Simulation summary

compound & system & functional & remark & reaction energy for chemisorption from the gas, with reaction at the surface (negative = exothermic) [eV] \\
\hline
SiH3(NEt2) adsorbed on bare CoSi2(111), ending in a Si-Co-Si trilayer & coverage 0.91 per nm², reacted: split into SiC4H12N (on Co and Si) and H (on Co and Si), 1 Si-H bond opened & rev-vdW-DF2 & not checked against measurements; other products may be lower & -2.35 \\
Hf(NEtMe)4 adsorbed on α-cristobalite SiO2(101) with 4.9 single silanols per nm² & coverage 0.61 per nm², reacted: HfC12H34N4 (with H2 from the surface, on O) & RPBE-D3//r²SCAN+rVV10 & the same calculation in r2SCAN+rVV10 missed its lab check; other products may be lower & -2.76 \\
SiH$_4$ on clean GaN(10$\bar{1}$0) & coverage 1.01 per nm², reacted: split into SiH3 (on N) and H (on Ga), 1 Si-H bond opened & ωB97M-V//r²SCAN+rVV10 & not checked against measurements; other products may be lower & -2.59 \\
atomic N adsorbed on chlorinated monoclinic HfO2(-111), with 2.3 terminal Cl and 6.9 bridging Cl per nm² & coverage 0.76 per nm², reacted: NCl (with Cl from the surface, on Hf) & RPBE-D3//r²SCAN+rVV10 & not checked against measurements; other products may be lower & -1.94 \\
HCHO adsorbed on Si(100)-(2×1) with one OH and one H per dimer, all OH on the same side of the row & coverage 0.85 per nm², reacted: its O on 1 Si, its C on 1 Si, inserted into a surface bond, and in the surface 1 Si-Si bond opened & RPBE-D3//r²SCAN+rVV10 & not checked against measurements; other products may be lower & -1.58 \\
adsorbed SiH$_3$(NiPr$_2$) on a hydroxylated wurtzite ZnO(10$\bar{1}$0) slab with 3.0 terminal OH, 3.0 bridging OH and 3.0 H$_2$O per square nanometre & coverage 0.75 per nm², reacted: SiC6H18N (with H from the surface, on O), 1 Si-H bond opened and 1 N-H bond formed & RPBE-D3//r²SCAN+rVV10 & not checked against measurements; other products may be lower & -0.91 \\
F$_2$ on unpassivated, bare Ir(111) & coverage 0.98 per nm², reacted: split into 2 × F (on Ir), 1 F-F bond opened & rev-vdW-DF2 & the same calculation in r2SCAN+rVV10 missed its lab check & -4.84 \\
InMe3 adsorbed on bare Mo(110) & coverage 0.89 per nm², reacted: split into InCH3 (on Mo) and 2 × CH3 (on Mo), 2 In-C bonds opened & vdW-DF2 & the same calculation in r2SCAN+rVV10 missed its lab check; other products may be lower & -2.66 \\
HfCl$_4$ on a fluorinated β-Ga$_2$O$_3$(010) slab with 2.9 terminal and 8.7 bridging F per square nanometre & coverage 0.73 per nm², reacted: split into HfCl3 (on F and Ga) and Cl (on Ga), 1 Hf-Cl bond opened & HSE06-D3//r²SCAN+rVV10 & not checked against measurements; the surface is metastable, as it has a lower form; other products may be lower & -2.40 \\
H$_2$S on the α-Al$_2$O$_3$(1$\bar{1}$02) facet, hydroxylated with 4.1 terminal and 4.1 bridging OH per nm² & coverage 0.82 per nm², reacted: split into SH (on Al) and H (on O), 1 S-H bond opened & r²SCAN+rVV10 & not checked against measurements; other products may be lower & -1.61 \\
acetic acid adsorbed on fluorinated bixbyite Y2O3(111), with 3.1 bridging F per nm² & coverage 0.52 per nm², reacted: split into C2H3O2 (on Y) and H (on O), 1 O-H bond opened & ωB97M-V//r²SCAN+rVV10 & not checked against measurements; other products may be lower & -2.79 \\
adsorbed NF$_3$ on the hydroxylated ($\bar{1}$11) surface of monoclinic ZrO$_2$, with 4.5 bridging OH groups per nm² & coverage 0.75 per nm², reacted: split into NO (with O from the surface, unbound) and 3 × F (on Zr), 3 F-N bonds opened & HSE06-D3//r²SCAN+rVV10 & not checked against measurements; other products may be lower & -5.25 \\
MoOCl4 adsorbed on bare Ru(0001) & coverage 0.99 per nm², reacted: split into MoOCl (on Ru) and 3 × Cl (on Ru), 3 Mo-Cl bonds opened & r²SCAN+rVV10 & this method missed its lab check & -6.54 \\
EtNH2 adsorbed on hydroxylated anatase TiO2(001), with 4.7 terminal OH per nm² & coverage 0.78 per nm², reacted: C2H8N (with H from the surface, unbound) & ωB97M-V//r²SCAN+rVV10 & not checked against measurements; the real surface's reconstruction is left out; other products may be lower & -1.14 \\
O3 adsorbed on bare RuAl(110) & coverage 1.00 per nm², reacted: split into 3 × O (on Al and Ru), 2 O-O bonds opened & r²SCAN+rVV10 & this method missed its lab check & -11.71 \\
BuSH adsorbed on bare W(110) & coverage 0.88 per nm², reacted: split into C4H9S (on W) and H (on W), 1 S-H bond opened & vdW-DF2 & the same calculation in r2SCAN+rVV10 missed its lab check; other products may be lower & -2.49 \\
EtSH adsorbed on hydroxylated bixbyite In2O3(111), with 3.4 bridging OH per nm² & coverage 0.56 per nm², reacted: split into C2H5S (on In) and H (on O), 1 S-H bond opened & r²SCAN+rVV10 & not checked against measurements; other products may be lower & -1.43 \\
Hf(NEtMe)4 adsorbed on β-Si3N4(0001) with 6.0 OH and 6.0 NH per nm² & coverage 0.67 per nm², reacted: HfC12H33N4 (with H from the surface, on O) & ωB97M-V//r²SCAN+rVV10 & not checked against measurements; the surface is metastable, as it has a lower form; other products may be lower & -2.17 \\
SiMe3Cl adsorbed on bare rutile SnO2(110) & coverage 0.78 per nm², reacted: split into SiC3H9 (on O) and Cl (on Sn), 1 Si-Cl bond opened & RPBE-D3//r²SCAN+rVV10 & not checked against measurements; depends on the slab's thickness; other products may be lower & -2.07 \\